Computed values

## CdHgZn2TeSe3 [#8]
PET-OMat-S (machine-learned potential) results
E_form: -0.5 eV/atom

## MgCd3S3Se [#6]
DFT (PBEsol) results
E_form: -0.8 eV/atom

## AgPt3 [#47]
PET-MAD-S 1.6 (machine-learned potential) results
E_form: 0.0 eV/atom

## ZnY2F8 [C2/m]
hybrid DFT (HSE06) results
E_form: -3.8 eV/atom

## Ca3Al3Si2TaO14 [P321]
BEEF-vdW results
E_form: -3.1 eV/atom

## K2PbSb2 [Ibam]
PET-MAD-S 1.6 (machine-learned potential) results
E_form: -0.4 eV/atom

## Ti3GeO8 [#47]
DFT (PBEsol) results
E_form: -2.8 eV/atom

## PbLaAuSeTe2 [#63]
DFT (PBEsol) results
E_form: -0.8 eV/atom

## PbTaF6 [R-3]
DFT (PBEsol) results
E_form: -2.7 eV/atom

## HfTi2Au9 [#164]
DFT (r2SCAN) results
E_form: -0.2 eV/atom

## In3AlAs2P2 [#42]
DFT (LDA) results
E_form: -0.3 eV/atom

## InGa3PBi3 [#156]
MS-B86bl results
remark: doubtful: it includes the strain energy of another functional's geometry
E_form: 0.1 eV/atom

## Zr2VMo3N6 [#149]
hybrid DFT (HSE06) results
E_form: -0.8 eV/atom

## TaNbCo4Al6 [#139]
PET-OMat-S (machine-learned potential) results
E_form: -0.5 eV/atom

## CuGe2Te3 [#44]
DFT (LDA) results
remark: doubtful: it includes the strain energy of another functional's geometry
E_form: 0.0 eV/atom

## BaSr3Ca2O6 [C2/m]
DFT (r2SCAN) results
E_form: -3.0 eV/atom

## Ca4Cd2SbAsBi2 [#8]
PET-MAD-S 1.6 (machine-learned potential) results
E_form: -0.9 eV/atom

## LiScCu4 [#216]
DFT (r2SCAN) results
E_form: -0.2 eV/atom

## Ga3As2Sb [#36]
PET-OMAD-S (machine-learned potential) results
E_form: -0.2 eV/atom

## Mg2Hg4SeS5 [#8]
DFT (r2SCAN) results
E_form: -0.7 eV/atom

## Mo2N [#166]
hybrid DFT (HSE06) results
E_form: -0.2 eV/atom
expt.: Mo2N (phase not stated): formation enthalpy = -19.5 kcal/mol (298 K)

## Ru4AlGa3 [#229]
PET-OMAD-S (machine-learned potential) results
E_form: -0.4 eV/atom

## Zn2SnSiN4 [#82]
MACE-MPA-0 (machine-learned potential) results
E_form: -0.4 eV/atom

## TaTiMo3 [I4mm]
LAK results
E_form: -0.1 eV/atom